{"compound": "N-doped asymmetric Σ75 (3 -4 0)/(2 -11 10) grain boundary (52.2°) in CsCl-type RuAl", "system": "lowest arrangement found, 3.0 solute atoms per nm²", "method": "r²SCAN + Landauer transport", "remark": "this method missed its lab check on pure metals' clean boundaries; the solute changed the boundary's structure; a lower structure may exist", "Δγ_GB (specific resistance change from the clean GB) [fΩ m²]": 0.368, "specific resistance [fΩ m²]": 1.71, "mean electron reflectance with the (3 -4 0) grain as the incident side [%]": 69.9, "mean electron reflectance with the (2 -11 10) grain as the incident side [%]": 70.0, "area-normalized Landauer conductance [×10¹⁵ S/m²]": 0.4092}
{"compound": "non-crystalline In–Ga–Zn oxide with [In]:[Ga]:[Zn] = 4:1:1", "system": "Zn atom (bonded to 5 O at 2.00 to 2.16 Å), pristine, quenched model 3", "method": "LAK on r²SCAN geometries", "remark": "such values missed their lab check; a learned potential made the glass", "⁶⁷Zn quadrupolar coupling constant C_Q [MHz]": 27.0}
{"compound": "clean TiN(100) surface", "system": "tricarbonyl(cycloheptatriene)molybdenum adsorbed on a full inhibitor layer of butanal (bound by butanal → C4H7O* + ½ H2; 5.6 per nm²), less one molecule per cell,, 1.78 nm² supercell", "method": "optB88-vdW//r²SCAN+rVV10", "remark": "not checked against measurements", "adsorption energy for molecular (undissociated) adsorption, negative if favourable [eV]": -0.82}
{"compound": "vapor-phase conversion of IrCl3 and Si2H6 into IrHCl2 and SiH3SiH2Cl by exchange of ligands", "method": "CCSD(T)//ωB97X-D3(BJ)", "remark": "not checked against measurements; a large T1 diagnostic; strong spin-orbit coupling is left out", "298 K reaction enthalpy [kJ mol⁻¹]": -106.5}
{"compound": "germanium (Ge)", "system": "Si in an interstitial position (Si_i), in the q = +2 charge state", "method": "DFT (PBEsol)", "remark": "from a small supercell, whose images affect the defect strongly", "Si-Ge bond length (4 nearest Ge atoms) [Å]": 2.59, "distance from Si to each of its 5th through 10th closest Ge neighbors [Å]": 2.90}
{"compound": "MeSH adsorbed on Ru(0001), with a full layer of H in fcc hollows", "system": "coverage 0.99 per nm², intact", "method": "rev-vdW-DF2", "shortest S_ads–Ru_surf bond distance [Å]": 2.79}
{"compound": "aqueous half-reaction [Fe(NO3)(H2O)5]²⁺ + e⁻ ⇌ [Fe(NO3)(H2O)5]⁺", "system": "ligand, in any protonation state: nitrate", "method": "ωB97M-V/SMD//B3LYP-D4 with no outer waters and a literature proton hydration energy", "remark": "this method missed its lab check; the method's mean absolute error on like measurements is 0.49 V", "E°_red (vs. SHE) [V]": 1.79}
{"compound": "fourth intermediate in the aqueous cleavage of the Si-O bond of SiF3-OB(OH)3⁻ (a cluster model of borosilicate glass) by HF with H3O⁺", "system": "3 further explicit waters, etchant at 1 mol/L, its parts already together, associative path; at this point: adduct", "method": "B3LYP-D4/C-PCM", "internuclear distance of the scissile Si–O bond to the leaving group [Å]": 1.977}
{"compound": "β-Ni3Sb", "system": "after r2SCAN structural relaxation", "method": "HSE06 + Boltzmann transport with a constant mean free path", "remark": "not checked against measurements; the lattice has imaginary phonons at 295 K in one or more functionals", "Δρ_⊥/ρ_0 (orbital, averaged over three axes, Bλ = 100 T·nm) [%]": 0.47, "Δρ_⊥/ρ_0 (orbital, averaged over three axes, Bλ = 1000 T·nm) [%]": 12, "orbital Δρ/ρ (B ∥ I, three-axis average, Bℓ = 100 T nm) [%]": 0.38, "orbital Δρ/ρ (B ∥ I, three-axis average, Bℓ = 1000 T nm) [%]": 8.8}
{"compound": "one N atom replacing one O atom in a-In2O3", "system": "O site, first coordination shell in the undefected structure: 3 In at 2.04, 2.05, 2.10 Å", "method": "r2SCAN meta-GGA", "remark": "a learned potential made the glass; not checked against measurements, and a related check on crystals missed; the RPA puts such levels lower in energy; one site in one model; may include the glass's own relaxation", "transition level ε(+1/−1) measured down from the CBM [eV]": -0.11}
{"compound": "gas-phase dissociative ionization e⁻ + SiH3(OPh) → SiH3 + OPh⁺ + 2 e⁻", "method": "B2GP-PLYP-D3(BJ)//ωB97X-D3(BJ)", "remark": "not checked against measurements", "thermodynamic energy threshold E_thr at 0 K [eV]": 12.50}
{"compound": "AA-stacked bilayer MoS2 (parallel, AbA AbA)", "system": "biaxial strain of -1%, stacking sequence read from the bottom up, capital letters denote anions", "method": "rev-vdW-DF2", "remark": "not checked against measurements; sensitive to the choice of valence shells", "relative stacking energy (AbA BcB set to zero) [meV per unit cell]": 68.67, "distance from the top atomic plane of the lower layer to the bottom atomic plane of the upper layer [Å]": 3.634}
{"compound": "gaseous WEtF5⁻", "system": "doublet, anion of: ethylpentafluorotungsten", "method": "ωB97X-D3(BJ)", "widest angle at tungsten between two W–F bonds [deg]": 177}
{"compound": "C on Si's site with added H near the interface of HfO2/SiO2 on Si0.75Ge0.25(001) strained to Si", "system": "3.1 Å into the Si0.75Ge0.25 from interface 1, the upper (001) face of Si0.75Ge0.25 against SiO2", "method": "r2SCAN meta-GGA", "remark": "one site in one model; this method missed its lab check", "relaxed C-H bond length, charge 0 [Å]": 1.119, "C-H stretch harmonic vibrational frequency in the 0 charge state [1/cm]": 2604, "C-H stretch wavenumber with anharmonic correction, charge 0 [1/cm]": 2267, "harmonic ν(C-D) at q = 0 [1/cm]": 1912, "anharmonic C-D stretching frequency, charge state 0 [1/cm]": 1741}
{"compound": "elemental silicon (Si)", "system": "Fe–B complex (Fe_i–B_Si), charge 0, spin 3/2, about C3v symmetry, nucleus: Fe with 1 B at 2.26 Å and 9 Si at 2.40 to 2.81 Å, part of the defect and with the most spin", "method": "HSE06 hybrid DFT", "remark": "transition-metal guests' couplings missed their lab check; the orbital term is left out, and may be large", "isotropic hyperfine constant a of iron-57 [MHz]": -14.9, "⁵⁷Fe dipolar hyperfine parameter A_dip (A∥ = A_iso + 2A_dip) [MHz]": 2.65}
{"compound": "beta-Ga2O3", "space_group": "C2/m", "system": "W on Ga's site, octahedral Ga site, charge +3, no free-carrier scattering, 1e20 defects/cm³", "method": "PBEsol (partly with r²SCAN force constants) + T-matrix and Boltzmann transport", "remark": "the same calculation in r2SCAN missed its lab check on dopants that give free carriers; the defect's scattering is probably a little low; the change in the bonds probably reaches beyond the atoms calculated; the longest shear waves are probably too slow", "⟨τ_ph-def⁻¹⟩ at 1 THz (IFC perturbation only) [ns⁻¹]": 16}